{"compound": "gas-phase dissociative electron attachment e⁻ + HfCp(NH2)2 → HfCp(NH2)⁻ + NH2", "method": "r2SCAN-D4//ωB97X-D3(BJ)", "remark": "not checked against measurements", "0 K thermochemical threshold energy [eV]": 4.10}